Computed values

Formula; Symmetry; System; Method; Remark; Result
amorphous In-Ga oxide (In:Ga = 3:1); -; "In atom (bonded to 5 O; to 6 O without the defect; 2.52 Å from the defect) at an O vacancy holding one H (charge -1; as H on metal; the missing O was bonded to 3 In and 1 Ga; nearest metals In at 2.1 Å, Ga at 2.2 Å, In at 2.5 Å, In at 2.7 Å and In at 3.7 Å)"; r2SCAN; "such values missed their lab check, which had only other elements; a learned potential made the glass; it may ionize in a larger cell; metals trap two of the electrons, and in HSE06 such forms are almost never as stable as charge +1"; "quadrupole coupling constant C_Q of ¹¹⁵In -283 MHz; EFG tensor asymmetry 0.79"
cubic diamond (C); -; F_C, charge 0, spin 3/2, about C3v symmetry, nucleus: C with 4 C at 1.47 to 1.55 Å, 1.47 Å from the atom with the most spin, mean of 3 alike; DD-PBE0 on HSE06 geometries; "a state with opposed spins is lower; not HSE06's ground state"; "isotropic HFCC for ¹³C -10.0 MHz; axial component b of the carbon-13 hyperfine tensor (A∥ = a + 2b) 0.54 MHz; local spin population from Voronoi analysis 0.000 electrons"
GaAs (F-43m) with Se on 6.25% of the As sites (1.4×10²¹ cm⁻³); -; periodic array of neutral dopants, at the undoped r2SCAN lattice, no spin-orbit coupling; HSE06 on r²SCAN geometries; not checked against measurements; impurity scattering potential for electrons (rms matrix element times cell volume) at q = 1.11 Å⁻¹ and 0.41 eV from the conduction band edge 45 eV Å³
surface of amorphous Al₂O₃, initially clean, on which O atoms at an areal density of 7.2 nm⁻² have each been replaced with 2 F; -; removal of one surface atom as AlF3(g), A = 1.11 nm² per surface cell; rev-vdW-DF2//r²SCAN+rVV10; "not checked against measurements; a rebuilt layer, which a real surface needn't reach; an upper bound; one patch of a glass that a learned potential made; the slab may be too thin"; E_removal (easiest site found, any ligands from the surface) 4.79 eV
C at the Σ9 symmetric tilt GB in fcc Rh with boundary plane (221) and tilt axis [11̄0]; -; interstitial solute, N/A = 2.31 nm⁻²; LAK + Landauer transport; "the same calculation in r2SCAN missed its lab check on pure metals' clean boundaries; may not be converged"; "RA_doped − RA_clean 0.059 fΩ m²; Sharvin-corrected specific resistance 0.456 fΩ m²; 1 − T̄ (T̄ = mean electron transmission probability) 50.9 %; specific Landauer conductance (per unit area) 1.117 ×10¹⁵ S/m²"
Cu; Fm-3m; Mg-C pair (Mg on Cu's site and interstitial C), 108-site supercell; PBEsol on rescaled r²SCAN geometries; "not checked against measurements; only an order of magnitude, with no vibrational entropy"; "log10 of the equilibrium association constant K = [XY]/([X][Y]) in dilute solution at 100 °C (pair and free-solute concentrations per host atom) 2.9; log10 of the equilibrium association constant K = [XY]/([X][Y]) in dilute solution at 400 °C (pair and free-solute concentrations per host atom) 2.1"
Ru(0001), with a quarter layer of O in hcp hollows (2×2); -; Cl atom (bonded to Si, and to Ru of the surface) of intact adsorbed SiMe2Cl2, coverage 0.99 per nm²; r²SCAN ΔSCF on r²SCAN+rVV10 geometries; "its lab check passed, but had no case like this; at best metastable, as a reacted form is lower"; Cl 2p3/2 binding energy (referenced to the Fermi level, calibrated to one measured line) 199.70 eV
the aqueous reaction HF + SiF(GeH3)3 → SiF2(GeH3)2 + GeH4; -; undissociated molecules at 1 mol/L in pure water, no explicit solvent; PBE0-D3(BJ)/SMD//B3LYP-D4; "checked against only a few measurements; the continuum hydrates HF too weakly"; ΔG of reaction (25 °C) -97.6 kJ mol⁻¹